Simulation summary

crystal & symmetry & functional & result \\
\hline
Mo$_{3}$Ir$_{3}$Si & P6$_{3}$/m, hexagonal & r²SCAN+rVV10 & modulus of rigidity 114 GPa; Young's modulus 305 GPa \\
In$_{31}$MoSe$_{40}$S$_{8}$ & P1, triclinic & r²SCAN+rVV10 & V/N 25.1 Å3/atom \\